LAK on r²SCAN geometries run on a-InGaZnO4 (cooling rate 3 K/ps), Ga atom (neighbours O at 1.81, 1.84 and 1.92 Å; H at 1.64 Å; nearest metal Zn at 3.05 Å; 1.64 Å from the defect) at an O vacancy holding two H (charge 0; as two H on metals; the missing O was bonded to 1 In, 1 Ga and 2 Zn; nearest metals Ga at 1.9 Å, Zn at 2.2 Å, In at 2.4 Å, Zn at 2.5 Å and Ga at 3.5 Å) (remark: such values missed their lab check; a learned potential made the glass) finished: ⁷¹Ga QCC (C_Q) = -15.0 MHz, asymmetry parameter of the nuclear quadrupole interaction = 0.30
PBE0-D3(BJ)//ωB97X-D3(BJ) run on gas-phase dissociative ionization e⁻ + PdCp → Pd + Cp⁺ + 2 e⁻ (remark: not checked against measurements; a structure keeps a stray imaginary mode) finished: thermochemical threshold at 0 K = 10.11 eV
r²SCAN-D4//ωB97X-D3(BJ) run on gas-phase silylation reaction RuF5 + SiH4 → Ru(SiH3)F4 + HF (remark: not checked against measurements; spin-contaminated; a species has a lower, rearranged form; a species is a high-lying doublet, not what would really form) finished: heat of reaction ΔH at 298 K = -68.9 kJ mol⁻¹
transition-state theory on rev-vdW-DF2//r²SCAN+rVV10 run on otherwise hydrogen-covered silicon (001)-(2×1) surface, reaction H2O(g) → OH* + H* (dissociative adsorption; OH goes to the Si atom and H to the Ge atom) at the two atoms of one dimer (bare Si and bare Ge), A = 2.36 nm² per surface cell (remark: r2SCAN+rVV10 missed its lab check on barriers) finished: log rate (base 10, s⁻¹ per free site) with the gas at 1 Torr as the initial state, at 400 °C = 4.8, log rate (base 10, s⁻¹ per free site) with the gas at 1 Torr as the initial state, at 600 °C = 4.2, log rate (base 10, s⁻¹ per free site) with the gas at 1 Torr as the initial state, at 800 °C = 3.9, log rate (base 10, s⁻¹ per free site) with the gas at 1 Torr as the initial state, at 1000 °C = 3.7, log10 of the rate coefficient in s⁻¹ for crossing the barrier out of the adsorbed state at 400 °C = 10.7, log10 of the rate coefficient in s⁻¹ for crossing the barrier out of the adsorbed state at 600 °C = 11.1
PBE0-D3(BJ)//ωB97X-D3(BJ) run on gas-phase dissociative electron attachment e⁻ + SiEtCl → SiCl + C2H5⁻ (remark: not checked against measurements) finished: thermochemical threshold at 0 K = 3.23 eV
r²SCAN+rVV10 run on (101) face of alpha-cristobalite SiO2 with 2.4 O-bound trimethylsilyl groups and 2.4 OH groups per square nanometre, Cl atom (bonded to Al) of intact adsorbed AlMe2Cl, adsorbate coverage of 0.61 per nm² (remark: one of several forms of this termination) finished: chlorine–aluminum bond length = 2.16 Å, height above the topmost non-hydrogen atom of the adsorbate-free surface = -2.3 Å
r²SCAN+rVV10 run on beryllium-doped wurtzite ZnO (16.7% of cation sites), zero pressure, one Zn40Be8O48 SQS, single-domain state (remark: not checked against measurements) finished: C11 = 232 GPa, C12 = 133 GPa, C13 = 117 GPa, C33 = 246 GPa, C44 = 46 GPa
B3LYP-D4/C-PCM run on third transition state in the aqueous cleavage of the Ge-Ge bond of GeH2(GeH3)-GeH3 (a cluster model of germanium) by F⁻ with NH4⁺, 3 further explicit waters, etchant at 1 mol/L, its parts already together, direct path with no adduct; at this point: H transfer finished: distance between the central Ge and the leaving Ge = 4.374 Å, absolute value of the imaginary frequency = 1361 cm⁻¹
transition-state theory on rev-vdW-DF2//r²SCAN+rVV10 run on clean Ru(0001) surface, reaction [C4H9S]* + Ru(C6H6)(chd) → [C4H9S]Ru(C6H6)* + chd (Ru(C6H6)(chd) = (benzene)(1,3-cyclohexadiene)ruthenium) at a full inhibitor layer of butanethiol (bound by BuSH → C4H9S* + ½ H2; 5.7 per nm²), cell footprint 1.57 nm², gas pressure set to 10 Pa (remark: not checked against measurements; from a constrained structure, not a true saddle; the final products' energy is unknown; with estimated vibrations) finished: log10(net TOF / s⁻¹) at 150 °C, without competing reactions = -80.9, log10(net TOF / s⁻¹) at 250 °C, without competing reactions = -65.7, log10(net TOF / s⁻¹) at 350 °C, without competing reactions = -55.3
DFT-r2SCAN run on wurtzite AlN with 4.17% Be and 4.17% Sn on the cation sublattice, fully relaxed, single Al44Be2Sn2N48 SQS (remark: the same calculation in r2SCAN+rVV10 missed its lab check) finished: electromechanical coupling coefficient k_t² = 6.2 %
DFT-PBEsol run on wurtzite Al0.75Sc0.25N with Ca on 6.25% of the cation sites and compensating vacancies on 2.08% of the N sites, stress-free, one quasi-random Al33Sc12Ca3N47 cell (remark: not checked against measurements) finished: unit-cell dimension a = 3.284 Å, cell parameter c = 4.945 Å
PBEsol on HSE06 geometries run on GaN, substitutional Sb on the N site, charge +2, spin 1, about C1 symmetry, nucleus: N with 4 Ga at 1.90 to 1.98 Å, 3.25 Å from the atom with the most spin, mean of 2 alike (remark: the ground state is unsure) finished: ¹⁴N isotropic hyperfine coupling constant = 4.31 MHz, axial part b of the ¹⁴N hyperfine interaction (A∥ = a_iso + 2b) = 2.33 MHz, ¹⁴N nuclear quadrupole coupling constant = 0.52 MHz, ∫(ρ↑ − ρ↓) dV over the atom's Voronoi cell = 0.092 electrons
PBE0-D3(BJ)/SMD//B3LYP-D4 run on aqueous etch step in which F⁻ breaks the Ge-O bond of GeH3-OH, explicit solvation by 3 further H2O, 1 mol dm⁻³ etchant, by an associative mechanism (remark: this method missed its lab check; no saddle was found, so a constrained structure stands in for it) finished: Gibbs free energy change at 25 °C from the separated reactants to transition state 1 (Ge-F bond-forming step) = 47.6 kJ mol⁻¹, G_rel of transition state 2 (H transfer and Ge–O bond rupture, 25 °C, zero at the isolated reactants) = 82.4 kJ mol⁻¹
r²SCAN+rVV10 run on a shorted capacitor of tetragonal (P4mm) BaTiO3 (001) between Pd(001) electrodes, 17 cation planes thick, ending in TiO2, fcc Pd strained to fit the film, abrupt single-domain model (remark: not checked against measurements; carriers spilled into the film in r2SCAN+rVV10, so barriers and fields reflect a pinned band edge, not the interface) finished: mid-film out-of-plane polarization as a fraction of the bulk value = 76 %
PBEsol + harmonic transition-state theory on rescaled r²SCAN geometries and vibrations run on Ta2N (P-31m), O_{i} diffusion, along [001], the slowest diffusion direction (remark: not checked against measurements) finished: log10 of the diffusion coefficient in m²/s at 100 °C = -35.5, log10 of the diffusion coefficient in m²/s at 400 °C = -22.4, log10 of the diffusion coefficient in m²/s at 800 °C = -16.3, effective activation energy of diffusivity, −k_B d(ln D)/d(1/T), at 400 °C = 2.18 eV, common logarithm of the diffusion frequency factor D₀ in m²/s at 400 °C = -6.1
rev-vdW-DF2 run on Ti in place of one Al atom in the top plane of the Al(111) surface (remark: this method missed its lab check on pure metals) finished: formation energy of substitutional Ti on the Al site (referenced to the elemental solids) = -0.63 eV, ΔE_seg (this site minus the equivalent site at 4.7 Å depth) = 0.62 eV
transition-state theory on rev-vdW-DF2//r²SCAN+rVV10 run on disordered RuO2 on Ru(0001) with an OH density of 3.8 nm⁻² (ruthenium native-oxide model), reaction MoOCl4 → MoOCl3* + Cl*, cell footprint 1.57 nm², gas pressure set to 10 Pa (remark: this method missed its lab check on sticking probabilities; a lower path may exist; a structure isn't fully relaxed; includes a rearrangement of the surface; its electronic state is in doubt; one patch of a glass that a learned potential made; the product can fall back, so it assumes a further step that takes 1 s; with estimated vibrations) finished: log10(net TOF / s⁻¹) at 150 °C, without competing reactions = -4.1, log10(net TOF / s⁻¹) at 250 °C, without competing reactions = -3.4, log10(net TOF / s⁻¹) at 350 °C, without competing reactions = -2.9, log10(net TOF / s⁻¹) at 450 °C, without competing reactions = -3.4
B2GP-PLYP-D3(BJ)//ωB97X-D3(BJ) run on Zr(OH) + Cl⁺ + 2e⁻ channel in the electron ionization of gas-phase ZrCl(OH) (remark: not checked against measurements; a ground state's spin is unsure; spin-contaminated) finished: thermochemical threshold at 0 K = 18.13 eV
RPBE on r²SCAN geometries run on Rh (Fm-3m), vacancy-mediated migration of Co, substituting for Rh, as a complex with a vacant Rh site (remark: the same calculation in r2SCAN missed its lab check on differences between solutes) finished: Q with thermal equilibrium vacancies = 3.22 eV, diffusion activation energy at constant vacancy concentration = 1.46 eV
detailed balance with unit sticking on RPBE//rev-vdW-DF2 run on TaI3 adsorbed on (10-11)-oriented ε-TaN terminated by nitrogen atoms (remark: the same calculation in rev-vdW-DF2 missed its lab check on binding energies; some starts fell apart, so it may be short-lived) finished: log10 k_des (s⁻¹) at 200 °C = -29.6, log10 k_des (s⁻¹) at 300 °C = -21.1, log10 k_des (s⁻¹) at 400 °C = -15.2
r²SCAN+rVV10 run on single ZrSe2 sheet on a polar monolayer In2S3 substrate of the α-In2Se3 structure type, 1×1 on 1×1 cells, the polar layer strained to fit (remark: not checked against measurements) finished: biaxial strain of the α-In2Se3-type In2S3 layer = -1.97 %, ZrSe2 layer strain (biaxial) = 0.00 %
r²SCAN molecular dynamics run on clean Pt(111) surface, one impact of a neutral 6.8 eV Xe atom, 45° off-normal incidence, aimed along a line 0.97 Å from one top-layer Pt atom and 1.34 Å from another, substrate temperature 0 K, depths relative to the highest substrate atom, negative above it (remark: one trajectory, not a mean) finished: substrate kinetic energy E_k at 369.3 fs = 1.48 eV
rev-vdW-DF2 run on adsorbed OH on Mo(321) finished: shortest interfacial O–Mo bond, adsorbate O to surface Mo = 2.10 Å, d(O–H) in the adsorbate = 0.97 Å
DFT-HSE06 run on O vacancy next to 2 substitutional N on 2 neighboring O sites, near the interface of amorphous Al2O3 on amorphous InGa3Zn2O8, within non-crystalline InGa3Zn2O8, 0.3 Å from interface no. 1 (remark: one site in one model; this method missed its lab check) finished: isotropic 67Zn hyperfine parameter at the most spin-polarized atom in charge state -1 = 408.1 MHz
B2GP-PLYP-D3(BJ)//ωB97X-D3(BJ) run on the gas-phase dissociative ionization e⁻ + GeMe(vinyl) → GeMe⁺ + C2H3 + 2 e⁻ (remark: not checked against measurements) finished: thermochemical threshold at 0 K = 10.18 eV
PBE0-D3(BJ) on r²SCAN+rVV10 geometries run on amorphous organosilica (SiCOH) with a quarter of its siloxane linkages replaced by Si-CH2-Si (represented by Si32C16O48H32), reaction Si-O + HBr → Si-Br + H-O of one molecule with one Si-O bond, one bond chosen for a low TS, 1.64 Å long, coordination 3 O + 1 C at the attacked Si and 2 Si at the leaving O, angle at that O 135° (remark: not checked against measurements; the glass is a bond-switching model) finished: energy of the molecular precursor state relative to the gas-phase molecule plus the empty glass = -0.15 eV
rev-vdW-DF2 run on bare silicon (001) surface with a 2×1 reconstruction, band of the Ge-H stretch of GeH bonded to three Si (one mode per cell) at the reacting site after the step SiH3CH3(g) → SiH2CH3* + H* (at neighbouring atoms of two dimers in one row (bare Ge and bare Ge)), in-plane cell area of 2.4 nm² (remark: not checked against measurements; the product may have lower forms) finished: infrared intensity I_⊥ (per cell, field perpendicular to the surface plane) = 17 km/mol
transition-state theory on ωB97M-V//PBE0-D3(BJ) run on gas-phase reaction SeBr2 + H2O → SeBr(OH) + HBr (remark: not checked against measurements; the barrier from the reactants' complex may be much higher) finished: log10 of the rate per molecule in s⁻¹ at a co-reactant partial pressure of 100 Pa and 200 °C = -8.3, log10 of the rate per molecule in s⁻¹ at a co-reactant partial pressure of 100 Pa and 300 °C = -6.4, log10 of the rate per molecule in s⁻¹ at a co-reactant partial pressure of 100 Pa and 400 °C = -5.1
r²SCAN+rVV10 run on Y-doped polar orthorhombic (Pca2_1) Hf0.5Zr0.5O2 with Y on 6.25% of cation sites, compensating vacancies on 1.56% and uncompensated vacancies on 3.12% of the O sites, zero pressure, single Hf15Zr15Y2O61 SQS realization, lowest switching path found with all atoms free to move independently, 32 f.u. (remark: the saddle is unconfirmed) finished: volume per cation site at the transition state = 33.70 Å^3, calculated energy gap (at the transition state) = 1.44 eV
PBE0-D3(BJ) run on gaseous ZrF4 finished: dipole moment = 0.00 D, E_HOMO = -12.21 eV, calculated H-L gap = 11.00 eV, zero-point correction = 21.3 kJ mol⁻¹, standard molar entropy at 298 K = 322 J/(mol K), wavenumber of the strongest IR-active mode in the harmonic approximation = 680 cm⁻¹
rev-vdW-DF2 run on elementary step SiCl4* + * → SiCl3* + Cl* on NiSi2(111) with Si termination (remark: this method missed its lab check) finished: activation barrier relative to the adsorbed reactant = 0.61 eV, apparent activation energy relative to the gas-phase reactant = 0.21 eV
HSE06-D3(BJ)//r²SCAN+rVV10 run on amorphous Si3N4 with 4.3 NH2 and 4.3 NH per nm², reaction N-H* + SiH3(NSi2H6) → N-SiH3* + disilazane, 1.16 nm² cell (remark: not checked against measurements; its edge-sharing tetrahedra may be unusually reactive; one patch of a glass that a learned potential made; the slab has a lower form) finished: energy of the adsorbed products relative to the separated reactants = -0.97 eV, reaction energy from the separated reactants to the separated products = -0.35 eV, product desorption energy = 0.62 eV